First-principles data

r2SCAN+SOC gives a neutral Zr vacancy (13-fold site) in MgZr2Pt (P4mm) (32-atom cell) a density of states within about 0.4 eV of the Fermi energy of 0.609 states/eV per atom.
TM gives Au substituting for Pd in PtPd2In (P4/mmm) (12.5% Au) a density of states within about 0.4 eV of the Fermi energy of 0.681 states/eV per atom.